Calculated properties

## thermal ALD of MoSi2 on Mo/Si-terminated tetragonal MoSi2(110) from Mo(N(CH3)2)4, then SiH3N(CH3)2, doses: 10 Pa for 2 s then 100 Pa for 10 s, with 5 s purges
a mean-field microkinetic model on rev-vdW-DF2 (worse than guessing on published processes) results
remark: this model missed its lab check; growth from the precursor alone may be false; the model has no sink for the precursor's carbon, so any that stays limits growth; saturation is unsure, as dense layers rebuild the surface; self-limited growth, with solid C favoured; the precursor alone deposits more if its residues can form a compound; not yet steady; growth that counts as self-limited may still rise with the dose
net GPC (Mo, 400 °C): 0.20 atoms/nm²
net GPC (Si, 400 °C): 0.41 atoms/nm²